Calculated properties

PdAu [Pmma] | r2SCAN | average volume per atom: 16.3 Å^3/atom
WAg2Ni [P4/mmm] | r2SCAN | DOS within ~0.2 eV of E_F: 1.099 states/eV per atom | avg. Fermi velocity v_F: 3.041 10⁵ m/s
CH4 [C2/c], pressure: 8 GPa | r²SCAN+rVV10 | average volume per atom: 5.6 Å^3/atom
Cs2SrF4 [I4/mmm], +0.5% biaxial strain in the (001) plane | PBEsol+D3(BJ) (remark: without LO-TO splitting) | ω_max(Γ): 425 1/cm